DFT results

With r²SCAN, we obtain for Ta8Hf16C23F (Cm) (nonmagnetic calculation) a formation energy of -1.03 eV/atom.